{"compound": "InGaZnO4", "space_group": "P2/m, monoclinic", "system": "O-site N (N(O)), Ga and Zn ordered in rows, charge -1, Cs symmetry, local vibrational mode: the highest of 2", "method": "r²SCAN", "share of the mode's kinetic energy (on the defect's N)": 0.81, "share of the mode's kinetic energy (on a Ga 1.87 Å from the defect's N)": 0.03, "share of the mode's kinetic energy (on a Ga 1.88 Å from the defect's N)": 0.03, "share of the mode's kinetic energy (on a nearby O)": 0.02}
{"compound": "zinc-blende CdS", "space_group": "F-43m, cubic", "system": "F in an interstitial position (F(i))", "method": "r²SCAN", "Bader charge of the F atom (defect charge +1) [e]": -0.67, "Bader charge of the F atom (defect charge -1) [e]": -0.82}
{"compound": "zinc-blende SiGe", "space_group": "F-43m", "system": "Pd on Si's site, an ordered alloy, net spin 1 μB at charge -1 and 0 μB at charge -2", "method": "HISS", "remark": "the spin is unsure; such values missed their lab check", "emission width at 0 K (hole capture at charge -2) [eV]": 0.12}
{"compound": "Zn⁺ + O + 2e⁻ channel of gas-phase ZnO electron ionization", "method": "ωB97M-V//ωB97X-D3(BJ)", "remark": "not checked against measurements; spin-contaminated; the neutral has a lower form", "thermochemical threshold energy at 0 K [eV]": 10.54}